low-density a-InGaZnO4 model with ρ = 4.75 g·cm⁻³, O atom (bonded to 1 In, 1 Ga and 1 Zn; 3.31 Å from the defect) at an O vacancy (charge +2; the missing O was bonded to 2 In and 1 Ga; nearest metals In at 2.1 Å, In at 2.3 Å, Ga at 2.7 Å, Ga at 3.3 Å and Ga at 3.9 Å) by HSE06 on r2SCAN geometries (remark: such values missed their lab check; a learned potential made the glass) → quadrupole coupling C_Q of ¹⁷O 4.76 MHz